{"compound": "Fe2P-type Pt2Ge", "method": "SCAN", "electronic DOS in a window of about ±0.2 eV centered on the Fermi energy [states/eV per atom]": 0.186}